Computed values

orthorhombic TiTa2C3 [Immm], dilute limit of Al doping by DFT-r2SCAN => heat of solution of Al on C's site 4.77 eV, heat of solution of Al on C's site at saturation 5.13 eV, change of volume by one atom of Al on C's site 11.3 Å³